GAM predicts that tetragonal BCCo$_2$Pt$_2$Y$_4$ [I4/mmm] has a theoretical band gap E$_g$ of 0.00 eV. TM gives hexagonal B$_2$Nb$_4$SSn [P-6m2] a theoretical band gap E$_g$ of 0.00 eV. PBEsol predicts that rhombohedral GeORu$_2$ [R3m] (remark: without LO-TO splitting) has a highest Γ-point phonon frequency of 577 cm⁻¹. HSE06 predicts that CsIO3 [R3m] (on the lattice of RbIO3) has a ⟨d$_{NN}$⟩ (Cs site, 12-fold coordination) of 3.258 angstrom.